Computed values

Ga substituting for Mg in karrooite (MgTi2O5) (space group Cmcm) (25% Ga) was studied in r2SCAN+D3(BJ)-ATM, where its total spin magnetic moment of the cell equals 1 μB and its maximum local spin moment equals 0.125 μB. A neutral Ga-on-As antisite (next to 4 Al) in Ga3AlP3As (space group Pmm2) (32-atom cell) was studied in DD-RSH-CAM (remark: doubtful: a hybrid seldom loses a moment, so this one has probably kept a false state from its start), where its total spin magnetic moment of the cell equals 0.000 μB and its maximum local spin moment equals 0.000 μB. Within DFT (PBEsol), the Zn$_{i}^{×}$ defect in molybdenum zinc indium fluoride (MoZnInF$_{6}$) (space group No. 149) (supercell of 27 atoms) is found to have a total spin magnetic moment of the cell of 9 μB and a maximum local spin moment of 1.890 μB. Ta substituting for V in Nb2VO6 (space group P42/mnm) (1 in 4) was studied in HSE03 (remark: not the ground state), where its total spin magnetic moment of the cell equals 8 μB and its maximum local spin moment equals 1.922 μB. Within hybrid DFT (HSE06), the Cu$_{Hg}$ defect (next to 4 Te) in Hg$_{2}$ZnSTe$_{2}$ (space group No. 156) (1-in-8 replacement) (remark: doubtful: the k-mesh, or the interpolation on it, may be too coarse) is found to have a total spin magnetic moment of the cell of 0.000 μB and a maximum local spin moment of 0.000 μB. The Sr$_{La}$ defect in zircon-type lanthanum vanadate (1-in-6 replacement) was studied in mBEEF, where its total spin magnetic moment of the cell equals 1 μB and its maximum local spin moment equals 0.073 μB. Measurements on MnAl (τ, P4/mmm) find an ordered moment of 1.94 μB (for Mn). manganese aluminum (space group No. 221) was studied in SOGGA11, where its total spin magnetic moment of the cell equals 28.65 μB and its maximum local spin moment equals 1.757 μB. The V$_{Sb}^{×}$ defect (site 2 of 3) in Ga$_{3}$AsSb$_{2}$ (space group No. 25) (supercell of 24 atoms) was studied in HSE12s (remark: doubtful), where its total spin magnetic moment of the cell equals 0.500 μB and its maximum local spin moment equals 0.067 μB. The In$_{Hf}$ defect in yttrium hafnium oxide (Y$_{2}$HfO$_{5}$) (space group No. 15) (1-in-4 replacement) was studied in DFT (r2SCAN), where its total spin magnetic moment of the cell equals 1 μB and its maximum local spin moment equals 0.120 μB. The Eu$_{Mg}^{×}$ defect in europium magnesium hydride (EuMg$_{2}$H$_{6}$) (space group No. 123) (supercell of 36 atoms) was studied in DFT (r2SCAN), where its total spin magnetic moment of the cell equals 35 μB and its maximum local spin moment equals 6.759 μB. Within BEEF-vdW, the N$_{O}$ defect in LiH$_{2}$OCl (space group No. 51) (1-in-8 replacement) is found to have a total spin magnetic moment of the cell of 0.999 μB and a maximum local spin moment of 0.610 μB. Within HSE12s, Mn substituting for W in WV2O6 (space group P42/mnm) (1 in 4) is found to have a total spin magnetic moment of the cell of 17 μB and a maximum local spin moment of 3.690 μB. The V$_{Cr}^{×}$ defect in palladium chromium telluride (PdCr$_{2}$Te$_{4}$) (space group No. 141) (supercell of 28 atoms) was studied in HSE03, where its total spin magnetic moment of the cell equals 20.3 μB and its maximum local spin moment equals 3.469 μB. Within DFT (r2SCAN), the Be$_{Si}$ defect in zircon-type ZrSiO$_{4}$ (1-in-8 replacement) is found to have a total spin magnetic moment of the cell of 2 μB and a maximum local spin moment of 0.339 μB. Within SCAN+rVV10, the Si$_{Sb}$ defect in potassium barium antimonide (KBaSb) (space group No. 216) (1-in-8 replacement) is found to have a total spin magnetic moment of the cell of 1 μB and a maximum local spin moment of 0.182 μB. Within DFT (PBEsol), the Ti$_{Rh}$ defect in copper rhodium tin selenide (CuRhSnSe$_{4}$) (space group No. 74) (1-in-4 replacement) (remark: doubtful: the moment doesn't fit the electron count, so bands are partly filled on this k-mesh) is found to have a total spin magnetic moment of the cell of 0.669 μB and a maximum local spin moment of 0.488 μB.